Simulation summary

compound	symmetry	functional	calculated energy gap [eV]
GeSb4Se7	P-3m1	HSE	0.39
orthorhombic Rb2CdPb	Cmcm	HSE	0.38